Computed values

Calculations on an orthorhombic (Pca2_1) Hf0.5Zr0.5O2(001) ferroelectric capacitor with Mo(110) electrodes at zero bias (8 cation planes thick, ordered alloy, at -2% biaxial strain, bcc Mo strained to fit the film, abrupt single-domain model, polarization counted from cubic fluorite) with RPBE on r2SCAN+rVV10 geometries (remark: the same calculation in r2SCAN+rVV10 missed its lab check; includes any change in the interface's bonding) yield a ΔφBn on switching P from pointing toward the electrode to pointing away from it of -0.07 eV. With PBEsol on r2SCAN+rVV10 geometries, we obtain for a short-circuited Ti(0001)/wurtzite Al0.67Sc0.33N(0001)/Ti(0001) capacitor (8 cation planes thick, ordered alloy with zigzag chains of the rarer cation, hcp Ti strained to fit the film, single domain) (remark: the same calculation in r2SCAN+rVV10 missed its lab check; an electrode reconstructed; an interface reacted; includes any change in the interface's bonding) a ΔφBn on switching P from pointing toward the electrode to pointing away from it of -0.21 eV. With PBEsol with a finer k-mesh on r2SCAN+rVV10 geometries, we obtain for a shorted capacitor of wurtzite Al0.67Sc0.33N (0001) between SrO-ended SrNbO3(001) electrodes (8 cation planes thick, ordered alloy with zigzag chains of the rarer cation, cubic perovskite SrNbO3 strained to fit the film, abrupt single-domain model) (remark: the same calculation in r2SCAN+rVV10 missed its lab check; an electrode reconstructed; carriers spilled into the film in r2SCAN+rVV10, so barriers and fields reflect a pinned band edge, not the interface; includes any change in the interface's bonding) a ΔφBn on switching P from pointing toward the electrode to pointing away from it of 2.11 eV. With LDA on r2SCAN+rVV10 geometries, we obtain for a shorted capacitor of wurtzite Al0.75Sc0.25N (0001) between Ta-ended TaN(111) electrodes (8 cation planes thick, ordered alloy with zigzag chains of the rarer cation, rock-salt TaN strained to fit the film, abrupt single-domain model) (remark: the same calculation in r2SCAN+rVV10 missed its lab check; an electrode reconstructed; includes any change in the interface's bonding) a ΔφBn on switching P from pointing toward the electrode to pointing away from it of -0.20 eV. Calculations on a wurtzite Al0.67Sc0.33N(0001) capacitor with short-circuited Al(111) electrodes (8 cation planes thick, ordered alloy with zigzag chains of the rarer cation, fcc Al strained to fit the film, abrupt single-domain model, with 1/3 O added for each outermost cation at its top interface, at the top electrode) with PBEsol on r2SCAN+rVV10 geometries (remark: the same calculation in r2SCAN+rVV10 missed its lab check; an electrode reconstructed; includes any change in the interface's bonding) yield a ΔφBn on switching P from pointing toward the electrode to pointing away from it of 0.98 eV. Calculations on a (0001) slab of AlN in the wurtzite structure between the NbO2 faces of shorted SrNbO3(001) electrodes (8 cation planes thick, cubic perovskite SrNbO3 strained to fit the film, abrupt single-domain model) with LDA on r2SCAN+rVV10 geometries (remark: the same calculation in r2SCAN+rVV10 missed its lab check; the electrode is strained by up to 5.7%; an electrode reconstructed; includes any change in the interface's bonding) yield a ΔφBn on switching P from pointing toward the electrode to pointing away from it of 0.36 eV. With PBEsol with a finer k-mesh on r2SCAN+rVV10 geometries, we obtain for a zero-bias junction of w-GaN(0001) with C-terminated TiC(111) on both sides (8 cation planes thick, rock-salt TiC strained to fit the film, single domain) (remark: the same calculation in r2SCAN+rVV10 missed its lab check; an interface reacted; a band edge is near the Fermi level in r2SCAN+rVV10, so carriers may spill into the film; includes any change in the interface's bonding) a ΔφBn on switching P from pointing toward the electrode to pointing away from it of -1.58 eV. With RPBE on r2SCAN+rVV10 geometries, we obtain for a shorted capacitor of polar (Pca21) HfO2 (001) between Mo-ended MoN(0001) electrodes (8 cation planes thick, NiAs-type MoN strained to fit the film, abrupt single-domain model, polarization counted from cubic fluorite) (remark: the same calculation in r2SCAN+rVV10 missed its lab check; the electrode is strained by up to 5.7%; includes any change in the interface's bonding) a ΔφBn on switching P from pointing toward the electrode to pointing away from it of -0.43 eV. With TASK on r2SCAN+rVV10 geometries, we obtain for an orthorhombic (Pca2_1) Hf0.5Zr0.5O2(111) ferroelectric capacitor with Ru(0001) electrodes at zero bias (6 cation planes thick, ordered alloy, hcp Ru strained to fit the film, abrupt single-domain model, polarization counted from cubic fluorite, with 1/2 O removed and 1/2 N added for each outermost cation at its top interface, at the top electrode) (remark: the same calculation in r2SCAN+rVV10 missed its lab check; includes any change in the interface's bonding) a ΔφBn on switching P from pointing toward the electrode to pointing away from it of 0.06 eV. With spin-polarized r2SCAN+rVV10 on geometries relaxed without spin, we obtain for a shorted capacitor of tetragonal (P4mm) KNbO3 (001) between NiO2-ended LaNiO3(001) electrodes (17 cation planes thick, ending in KO, cubic perovskite LaNiO3 strained to fit the film, abrupt single-domain model) (remark: the same calculation in r2SCAN+rVV10 missed its lab check; sensitive to spin; carriers spilled into the film in r2SCAN+rVV10, so barriers and fields reflect a pinned band edge, not the interface; includes any change in the interface's bonding) a ΔφBn on switching P from pointing toward the electrode to pointing away from it of 0.40 eV. With r2SCAN+rVV10, we obtain for a short-circuited TiB2(0001)/GaN(0001)/TiB2(0001) capacitor with a wurtzite film and B-terminated electrodes (8 cation planes thick, AlB2-type TiB2 strained to fit the film, abrupt single-domain model) (remark: this method missed its lab check; the electrode is strained by up to 5.2%; carriers spilled into the film in r2SCAN+rVV10, so barriers and fields reflect a pinned band edge, not the interface; includes any change in the interface's bonding) a ΔφBn on switching P from pointing toward the electrode to pointing away from it of -1.44 eV, a switching-induced shift of the electron injection barrier, extrapolated to a thick film (P away from minus toward the electrode) of -1.37 eV and an effective screening length of -0.045 Å. With PBEsol on r2SCAN+rVV10 geometries, we obtain for an orthorhombic (Pca2_1) Hf0.5Zr0.5O2(001) ferroelectric capacitor with Ti-terminated TiN(111) electrodes at zero bias (8 cation planes thick, ordered alloy, rock-salt TiN strained to fit the film, abrupt single-domain model, polarization counted from cubic fluorite, with 1 O added for each outermost cation at its top interface, at the top electrode) (remark: the same calculation in r2SCAN+rVV10 missed its lab check; a band edge is near the Fermi level in r2SCAN+rVV10, so carriers may spill into the film; includes any change in the interface's bonding) a ΔφBn on switching P from pointing toward the electrode to pointing away from it of 1.02 eV. Calculations on a shorted capacitor of polar (Pca21) HfO2 (001) between N-ended WN(0001) electrodes (8 cation planes thick, NiAs-type WN strained to fit the film, abrupt single-domain model, polarization counted from cubic fluorite) with PBEsol on r2SCAN+rVV10 geometries (remark: the same calculation in r2SCAN+rVV10 missed its lab check; the electrode is strained by up to 6.7%; an electrode reconstructed; includes any change in the interface's bonding) yield a ΔφBn on switching P from pointing toward the electrode to pointing away from it of -2.39 eV. Calculations on a wurtzite AlN(0001) capacitor with short-circuited Ta(110) electrodes (8 cation planes thick, bcc Ta strained to fit the film, abrupt single-domain model) with RPBE on r2SCAN+rVV10 geometries (remark: the same calculation in r2SCAN+rVV10 missed its lab check; includes any change in the interface's bonding) yield a ΔφBn on switching P from pointing toward the electrode to pointing away from it of -0.58 eV. Calculations on a shorted capacitor of tetragonal (P4mm) PbTiO3 (001) between Pt(001) electrodes (17 cation planes thick, ending in TiO2, fcc Pt strained to fit the film, abrupt single-domain model, with Sn in place of all the outermost cations at its top interface, at the bottom electrode) with RPBE on r2SCAN+rVV10 geometries (remark: the same calculation in r2SCAN+rVV10 missed its lab check; carriers spilled into the film in r2SCAN+rVV10, so barriers and fields reflect a pinned band edge, not the interface; includes any change in the interface's bonding) yield a ΔφBn on switching P from pointing toward the electrode to pointing away from it of 0.67 eV. Calculations on an orthorhombic (Pca2_1) Hf0.5Zr0.5O2(001) ferroelectric capacitor with W(110) electrodes at zero bias (8 cation planes thick, ordered alloy, bcc W strained to fit the film, abrupt single-domain model, polarization counted from cubic fluorite, with 1/2 H added for each outermost cation at its top interface, at the bottom electrode) with PBEsol on r2SCAN+rVV10 geometries (remark: the same calculation in r2SCAN+rVV10 missed its lab check; includes any change in the interface's bonding) yield a ΔφBn on switching P from pointing toward the electrode to pointing away from it of -0.26 eV. Calculations on an orthorhombic (Pca2_1) HfO2(001) ferroelectric capacitor with Ti-terminated TiN(111) electrodes at zero bias (8 cation planes thick, rock-salt TiN strained to fit the film, abrupt single-domain model, polarization counted from cubic fluorite) with RPBE on r2SCAN+rVV10 geometries (remark: the same calculation in r2SCAN+rVV10 missed its lab check; includes any change in the interface's bonding) yield a ΔφBn on switching P from pointing toward the electrode to pointing away from it of 0.00 eV. Calculations on a shorted capacitor of tetragonal (P4mm) PbTiO3 (001) between Cu(001) electrodes (17 cation planes thick, ending in PbO, fcc Cu strained to fit the film, abrupt single-domain model) with r2SCAN+rVV10 (remark: this method missed its lab check; the electrode is strained by up to 8.7%; a band edge is near the Fermi level in r2SCAN+rVV10, so carriers may spill into the film; includes any change in the interface's bonding) yield a ΔφBn on switching P from pointing toward the electrode to pointing away from it of 1.08 eV, a switching-induced shift of the electron injection barrier, extrapolated to a thick film (P away from minus toward the electrode) of 1.32 eV and an effective screening length of 0.064 Å. Calculations on a polar o-phase (Pca21) HfO2(001) capacitor with SrO-terminated SrVO3(001) top and bottom electrodes shorted together (8 cation planes thick, cubic perovskite SrVO3 strained to fit the film, abrupt single-domain model, polarization counted from cubic fluorite) with r2SCAN+rVV10 (remark: this method missed its lab check; the electrode is strained by up to 7.2%; sensitive to spin; includes any change in the interface's bonding) yield a ΔφBn on switching P from pointing toward the electrode to pointing away from it of -0.51 eV, a switching-induced shift of the electron injection barrier, extrapolated to a thick film (P away from minus toward the electrode) of -0.44 eV and an effective screening length of -0.035 Å. With LDA on r2SCAN+rVV10 geometries, we obtain for a shorted capacitor of polar (Pca21) Hf0.5Zr0.5O2 (001) between Ta-ended TaN(111) electrodes (8 cation planes thick, ordered alloy, rock-salt TaN strained to fit the film, abrupt single-domain model, polarization counted from cubic fluorite) (remark: the same calculation in r2SCAN+rVV10 missed its lab check; an electrode reconstructed; includes any change in the interface's bonding) a ΔφBn on switching P from pointing toward the electrode to pointing away from it of -0.57 eV. With PBEsol on r2SCAN+rVV10 geometries, we obtain for a wurtzite Al0.67Sc0.33N(0001) capacitor with short-circuited V(001) electrodes (8 cation planes thick, ordered alloy with zigzag chains of the rarer cation, bcc V strained to fit the film, single domain) (remark: the same calculation in r2SCAN+rVV10 missed its lab check; the electrode is strained by up to 5.4%; an interface reacted; a band edge is near the Fermi level in r2SCAN+rVV10, so carriers may spill into the film; includes any change in the interface's bonding) a ΔφBn on switching P from pointing toward the electrode to pointing away from it of 0.73 eV. With LDA on r2SCAN+rVV10 geometries, we obtain for a zero-bias junction of w-Al0.75Sc0.25N(0001) with C-terminated TaC(111) on both sides (8 cation planes thick, ordered alloy with zigzag chains of the rarer cation, rock-salt TaC strained to fit the film, abrupt single-domain model) (remark: the same calculation in r2SCAN+rVV10 missed its lab check; includes any change in the interface's bonding) a ΔφBn on switching P from pointing toward the electrode to pointing away from it of -0.67 eV. With RPBE on r2SCAN+rVV10 geometries, we obtain for ferroelectric t-PbTiO3(001) (P4mm) between (001)-oriented silver plates with no voltage across them (17 cation planes thick, ending in PbO, fcc Ag strained to fit the film, abrupt single-domain model) (remark: the same calculation in r2SCAN+rVV10 missed its lab check; the electrode is strained by up to 5.0%; sensitive to the k-mesh; a band edge is near the Fermi level in r2SCAN+rVV10, so carriers may spill into the film; includes any change in the interface's bonding) a ΔφBn on switching P from pointing toward the electrode to pointing away from it of 1.37 eV. With r2SCAN+rVV10, we obtain for a shorted capacitor of tetragonal (P4mm) BaTiO3 (001) between Ru-ended RuAl(001) electrodes (16 cation planes thick, ending in TiO2 below and BaO above, CsCl-type RuAl strained to fit the film, abrupt single-domain model, at the top electrode) (remark: this method missed its lab check; the electrode is strained by up to 5.9%; carriers spilled into the film in r2SCAN+rVV10, so barriers and fields reflect a pinned band edge, not the interface; includes any change in the interface's bonding) a ΔφBn on switching P from pointing toward the electrode to pointing away from it of 0.04 eV, a switching-induced shift of the electron injection barrier, extrapolated to a thick film (P away from minus toward the electrode) of 0.05 eV and an effective screening length of 0.007 Å.